{"formula": "SrPt4ZnSb", "sg": "R-3", "xc": "DFT (r2SCAN)", "reflectance at 450 nm [%]": 54, "reflectance at 550 nm [%]": 61, "reflectance at 633 nm [%]": 59, "reflectance at 650 nm [%]": 59}
{"formula": "monoclinic Pt2NiGe3", "sg": "C2/m", "xc": "DFT (r2SCAN)", "imaginary part of the dielectric constant due to interband transitions at 0.5 eV": 79, "imaginary part of the dielectric constant due to interband transitions at 0.75 eV": 39, "imaginary part of the dielectric constant due to interband transitions at 1 eV": 27, "imaginary part of the dielectric constant due to interband transitions at 1.25 eV": 23, "imaginary part of the dielectric constant due to interband transitions at 1.5 eV": 19, "imaginary part of the dielectric constant due to interband transitions at 2 eV": 15}
{"formula": "orthorhombic GaNi2Ca2C", "sg": "Immm", "xc": "DFT (r2SCAN)", "mean interband ε″ (800–2500 nm)": 13}
{"formula": "Rb8I4Br3Cl", "sg": "R-3m", "xc": "r2SCAN shifted to the HSE06 gap+SOC", "long-wavelength index of refraction": 1.65, "high-frequency dielectric constant": 2.73, "refractive index at a wavelength of 589 nm": 1.68, "static electronic birefringence": 0.004, "birefringence at a wavelength of 589 nm": 0.005, "Abbe number": 31}
{"formula": "triclinic FeCo4La2Sr3O15", "sg": "P1", "xc": "hybrid DFT (HSE06)", "calculated band gap [eV]": 0.00}
{"formula": "Sc2Pt2In3Ga", "sg": "Cm", "xc": "DFT (r2SCAN)", "minimum Pt–Ga interatomic distance [angstrom]": 2.55, "minimum Pt–In interatomic distance [angstrom]": 2.71, "minimum Sc–Pt interatomic distance [angstrom]": 2.80, "minimum Sc–Ga interatomic distance [angstrom]": 2.96}
{"formula": "orthorhombic Au2SrAs4", "sg": "Fddd", "xc": "r2SCAN+rVV10", "occupation n_5d per Au atom": 9.7, "occupied Au 5d band center relative to the Fermi level [eV]": -4.60, "occupation n_4s per As atom": 1.7, "occupied As 4s band center relative to the Fermi level [eV]": -11.01, "occupation n_4p per As atom": 3.6, "occupied As 4p band center relative to the Fermi level [eV]": -3.54}
{"formula": "orthorhombic InBa2SbTe5", "sg": "Cmc2_1", "experimental value": "InBa2SbTe5 (orthorhombic): density = 6 g/cm³ (153 K, calculated from X-ray cell)", "xc": "r2SCAN+rVV10", "E_above_hull [meV per atom]": 0.0, "cohesive energy E_c [eV/atom]": 3.62, "ρ [g/cm³]": 5.84, "ΔE_f with SOC [eV/atom]": -1.122}